Computed values

- the 180° domain wall on (11-20) in wurtzite AgI, the armchair inversion boundary: r2SCAN+rVV10 ⟨d(Ag)⟩ in the domain interior 2.821 angstrom, Ag mean bond length (domain wall) 2.848 angstrom, avg. Ag bond length, DW migration TS 2.845 angstrom